Computed values

NaMg2AlSe4 in I-42m; DFT-PBEsol; shear modulus (Hill average): 11.37 GPa; Young's modulus (Hill average): 31.07 GPa; elastic constant C11: 66.22 GPa; elastic constant C12: 35.15 GPa; elastic constant C13: 37.33 GPa
Al$_5$N$_2$SbP$_2$ in #8; MACE-MPA-0 (machine-learned potential); shear modulus (Hill average): 39.64 GPa; Young's modulus (Hill average): 105.0 GPa; highest zone-centre vibration of the computed cell: 598.3 cm⁻¹; Poisson's ratio (Hill average): 0.324; longitudinal speed of sound in a polycrystal: 6.693 km/s; transverse speed of sound in a polycrystal: 3.415 km/s
HfTi$_2$Si$_6$ in #21; PET-OMat-S (machine-learned potential); shear modulus (Hill average): 87.19 GPa; Young's modulus (Hill average): 215.1 GPa; Poisson's ratio (Hill average): 0.234; longitudinal speed of sound in a polycrystal: 6.768 km/s; transverse speed of sound in a polycrystal: 3.990 km/s; elastic Debye temperature: 534.8 K
Fr$_2$AgScBr$_2$Cl$_4$ in #139; PET-MAD-S 1.6 (machine-learned potential); shear modulus (Hill average): 12.26 GPa; Young's modulus (Hill average): 31.76 GPa; elastic constant C11: 43.28 GPa; elastic constant C12: 12.41 GPa; elastic constant C13: 18.35 GPa; elastic constant C33: 50.15 GPa
K2AgOBr in No. 123; DFT-PBEsol; shear modulus (Hill average): 18.11 GPa; Young's modulus (Hill average): 45.78 GPa; elastic constant C11: 48.51 GPa; elastic constant C12: 10.41 GPa; elastic constant C13: 16.82 GPa
ordered CdSe$_{0.2}$Te$_{0.8}$ in #160; Stillinger-Weber (force field); shear modulus (Hill average): 21.53 GPa; Young's modulus (Hill average): 55.63 GPa; elastic constant C11: 75.51 GPa; elastic constant C12: 30.56 GPa; elastic constant C13: 27.70 GPa; elastic constant C33: 78.58 GPa
Hf$_2$ZrN in #5; PET-OMat-S (machine-learned potential); shear modulus (Hill average): 72.12 GPa; Young's modulus (Hill average): 184.7 GPa; highest zone-centre vibration of the computed cell: 521.7 cm⁻¹; energy of mixing from Hf3N and Zr3N in the P6322 structure: -1.588 meV/atom; Poisson's ratio (Hill average): 0.281; longitudinal speed of sound in a polycrystal: 4.674 km/s
Li$_2$YScSe$_4$ in #10; PET-OMat-S (machine-learned potential); shear modulus (Hill average): 26.02 GPa; Young's modulus (Hill average): 64.93 GPa; Poisson's ratio (Hill average): 0.247; longitudinal speed of sound in a polycrystal: 4.216 km/s; transverse speed of sound in a polycrystal: 2.442 km/s; elastic Debye temperature: 287.8 K
HfZrPtN in #187; MACE-MPA-0 (machine-learned potential); shear modulus (Hill average): 52.94 GPa; Young's modulus (Hill average): 142.9 GPa; elastic constant C11: 209.7 GPa; elastic constant C12: 111.3 GPa; elastic constant C13: 137.2 GPa; elastic constant C33: 246.1 GPa
AlGa$_3$SiO$_8$ in #8; DFT-PBEsol; shear modulus (Hill average): 90.49 GPa; Young's modulus (Hill average): 231.9 GPa; highest zone-centre vibration of the computed cell: 853.6 cm⁻¹; energy of mixing from Al4SiO8 and Ga4SiO8 in the C2/m structure: -4.847 meV/atom; Poisson's ratio (Hill average): 0.281; longitudinal speed of sound in a polycrystal: 7.790 km/s
HfRu$_2$Si in #225; DFT-PBEsol; shear modulus (Hill average): 116.2 GPa; Young's modulus (Hill average): 301.9 GPa; elastic constant C11: 446.4 GPa; elastic constant C12: 152.9 GPa; elastic constant C44: 99.32 GPa
RhCu3 in Pmmm; PET-OMat-S (machine-learned potential); shear modulus (Hill average): 46.05 GPa; Young's modulus (Hill average): 126.6 GPa; Poisson's ratio (Hill average): 0.375; longitudinal speed of sound in a polycrystal: 4.859 km/s; transverse speed of sound in a polycrystal: 2.173 km/s; elastic Debye temperature: 314.5 K